Within PBEsol, PrH2 (Fm-3m) is found to have a ΔE(f → empty bands) in the Hubbard-I limit of 3.8 eV. Within PBEsol, orthorhombic Tm2BeB3C2 (No. 26) is found to have a ΔE(f → empty bands) in the Hubbard-I limit of 4.4 eV.